First-principles data

With PET-OMat-S (machine-learned potential), we obtain for a (100) slab of orthorhombic zinc germanium nitride (5.4 Å thin film) a γ$_{surf}$ of 1.34 J m⁻².
With GGA-PBEsol, we obtain for the (110) surface of AlN (F-43m) (12.4 Å film) a CBM depth below vacuum of 3.01 eV. In the lab, AlN (wurtzite, P63mc) shows an electron affinity of 1.9 eV (298 K).
With DFT-LDA, we obtain for a sheet of GST124 (GeSb$_{2}$Te$_{4}$) (#160) (2L) an energy of cleavage of 0.37 J m⁻².
With PET-OMAD-S (machine-learned potential), we obtain for Al$_{3}$P$_{2}$As (#31) a Hill shear modulus of 40.26 GPa and a Young's modulus (Voigt–Reuss–Hill average) of 103.0 GPa.
Calculations on Cd$_{3}$F$_{2}$Br$_{3}$Cl (#42) with PBEsol+D3(BJ) (remark: doubtful: it relaxed to a cell whose proportions differ from the given one's by over 8%) yield a m$_{e}$* of 0.30 m_e.
Calculations on the (100) surface of Al2NP (P-4m2) (8.9 Å film) with GGA-PBE yield a γ$_{surf}$ of 0.90 J m⁻².
Calculations on a (11$\bar{2}$0) slab of ordered W$_{0.5}$Mo$_{0.5}$N (#156) (5.8 Å thin film) with GGA-PBEsol yield a mean distance to the closest neighbouring atom of 1.953 Å, a film thickness (nucleus to nucleus) of 4.641 Å and a min. internuclear distance of 1.913 Å.
With PET-OMat-S+D3(BJ) (machine-learned potential), we obtain for ordered InP$_{0.5}$As$_{0.5}$ (#160) an E$_{f}$ of -0.17 eV atom⁻¹.
With GGA-PBE, we obtain for ordered SnAs$_{0.5}$P$_{0.5}$ (#123) a theoretical density of 6.138 g/cm³, a mean distance to the closest neighbouring atom of 2.852 Å, an average distance from P to its 6 nearest neighbors of 2.853 Å and an average distance from As to its 6 nearest neighbors of 2.853 Å.
Calculations on ScLaBiAlO$_{6}$ (#146) with DFT-LDA yield a m$_{e}$* of 0.48 m_e.
With r2SCAN meta-GGA, we obtain for Te substituting for Sb in KCdSb (P4/nmm) (1 in 8) a unit-cell edge length a of 4.931 Å, a length of lattice vector c of 8.089 Å, an average of the 4 shortest interatomic distances from the doping site of 3.143 Å and a volume change per atom of 1.936 %.
With DFT-LDA, we obtain for In at the Mn position (In$_\text{Mn}$) in manganese thiochromite (MnCr$_{2}$S$_{4}$) (#141) (on 1 of 4 sublattice sites) (remark: doubtful: it includes the strain energy of another functional's geometry) a substitution energy of -0.18 eV.
With GGA-PBEsol, we obtain for ordered Al$_{0.5}$In$_{0.5}$As$_{0.25}$Sb$_{0.75}$ (#38) a compression modulus of 51 GPa.
With DFT-LDA, we obtain for the (0001) surface of SnO2 (P3221) (10.4 Å film) a CBM depth below vacuum of 5.79 eV. In the lab, SnO2 (P42/mnm) shows an electron affinity of 4.5 eV.
With HSE06@PBE, we obtain for the (100) surface of SnSiO4 (P-421m) (4.5 Å film) a valence band maximum below the vacuum level of 9.30 eV.
Calculations on a (001) slab of α-cristobalite silica (#92) (10.7 Å thin film) with HSEsol yield a CBM depth below vacuum of 4.04 eV. When SiO2 (amorphous) is measured, the electron affinity is 0.9 eV (298 K).
With GGA-PBEsol, we obtain for a (100) slab of palladium disulfide (PdS$_{2}$) (#61) (8.3 Å thin film) (remark: doubtful: it includes the strain energy of another functional's geometry) a γ$_{surf}$ of 0.77 J m⁻².
Calculations on a (001) slab of manganese sulfide (MnS) (#225) (7.4 Å thin film) with SevenNet-0 (machine-learned potential) (remark: not the ground state) yield a γ$_{surf}$ of 0.34 J m⁻².
Calculations on neutral Ti on the Ru site (Ti$_\text{Ru}$) in TiNbRu$_{2}$ (#225) (vs. pure elements, 32 atoms/cell) with GGA-PBEsol yield an energy of formation of -0.27 eV.
Calculations on ordered ZnSnAs$_{0.5}$P$_{1.5}$ (#5) with optB86b-vdW (remark: doubtful: it includes the strain energy of another functional's geometry) yield an energy relative to the composition-weighted average of ZnSnAs$_{2}$ and ZnSnP$_{2}$ in their I$\bar{4}$2d forms of 2.843 meV/atom.
Calculations on TiPd$_{2}$Zn (#123) with LAK yield an average DOS within approximately ±0.4 eV of the Fermi level of 0.723 states/eV per atom.
Calculations on a sheet of ordered GaSe$_{0.5}$S$_{0.5}$ (#186) (1L nanosheet) with HSE06@PBE (remark: doubtful) yield a CBM depth below vacuum of 3.61 eV.
Calculations on the (11-20) surface of η-Hf3N2 (R-3m) (6.4 Å film) with GGA-PBEsol yield a work function φ of 3.25 eV.
Calculations on a (100) slab of Y$_{3}$Al$_{2}$ (#136) (12.4 Å thin film) with r2SCAN meta-GGA yield a work function φ of 3.27 eV.